DFT results

monoclinic BaPd3P2 (space group C2/m) by DFT-r2SCAN => density 7.76 g/cm³, energy above competing phases 50 meV/atom, cohesive energy 4.30 eV/atom, states at Fermi level 0.42 per eV per atom
antifluorite K2O (space group Fm-3m) by DFT-r2SCAN => density 2.43 g/cm³, energy above competing phases -194 meV/atom, cohesive energy 2.68 eV/atom [experimental value: density = 2.333 g/cm³, cohesive energy = 2.72 eV per atom (heats of formation)]
monoclinic NaCuNi2F7 (space group C2/c) by r2SCAN+U+rVV10 => density 4.44 g/cm³
monoclinic PbTi3O7 (space group P2_1/m) by r2SCAN+rVV10 => density 5.80 g/cm³, energy above competing phases -4 meV/atom, cohesive energy 6.47 eV/atom [experimental value: density = 5790 kg/m³ (monoclinic)]
rhombohedral LuSc(BO3)2 (space group R-3) by DFT-r2SCAN => density 5.28 g/cm³, energy above competing phases 4 meV/atom, cohesive energy 7.08 eV/atom
Li2MgZrO4 (space group I-4m2) by DFT-r2SCAN => density 4.05 g/cm³, energy above competing phases 15 meV/atom, cohesive energy 5.69 eV/atom
Rb2CrSe3 (space group Cmcm) by r2SCAN+U => density 4.04 g/cm³, energy above competing phases 97 meV/atom, states at Fermi level 0.39 per eV per atom
Mg2ZnAs2 (space group P3m1) by DFT-r2SCAN => density 4.38 g/cm³, energy above competing phases 9 meV/atom, cohesive energy 2.73 eV/atom
ErMoB4 (space group Pbam) by DFT-r2SCAN => density 8.15 g/cm³, energy above competing phases -44 meV/atom
orthorhombic LaNi2GeH (space group Cmcm) by DFT-r2SCAN => density 7.69 g/cm³, energy above competing phases 12 meV/atom, cohesive energy 4.48 eV/atom, states at Fermi level 0.36 per eV per atom
SrPaCl6 (space group R-3) by r2SCAN+rVV10 => density 3.60 g/cm³, energy above competing phases 41 meV/atom, cohesive energy 4.58 eV/atom
hexagonal CaCu5 (space group P6/mmm) by DFT-r2SCAN => density 6.72 g/cm³, energy above competing phases -30 meV/atom, cohesive energy 3.71 eV/atom, states at Fermi level 0.38 per eV per atom
cubic PbF2 (space group Fm-3m) by DFT-r2SCAN => density 7.84 g/cm³, cohesive energy 4.08 eV/atom [experimental value: density = 7.728 g/cm³ (cubic, single crystal); PbF2 (PbCl2 type, Pnma): cohesive energy = 244.2 kcal/mol]
PdCu3Au4 (space group P4/mmm) by DFT-r2SCAN => density 15.08 g/cm³, energy above competing phases 10 meV/atom, cohesive energy 3.76 eV/atom, states at Fermi level 0.30 per eV per atom
orthorhombic Pd5Al3 (space group Pbam) by DFT-r2SCAN => density 8.91 g/cm³, energy above competing phases 0 meV/atom, cohesive energy 4.76 eV/atom, states at Fermi level 0.35 per eV per atom [experimental value: density = 9.073 g/cm³ (X-ray)]
tetragonal Ag2CuPS4 (space group I-4) by DFT-r2SCAN => density 4.57 g/cm³, energy above competing phases 7 meV/atom, cohesive energy 3.40 eV/atom